Simulation summary

MgHgBeS3 [Imm2, No. 44] by HSE06 -> calculated Eg (direct) 2.594 eV
Ca2MgS3 [P-3m1] by evGW0@r2SCAN -> calculated Eg (direct) 5.590 eV
AcGaF6 [R-3m], at 12 GPa by TASK -> calculated Eg (direct) 9.724 eV
Pb2HgSn3Se6 [C2/m], -1% uniaxial strain along [010] by HSE06 -> calculated Eg (direct) 0.699 eV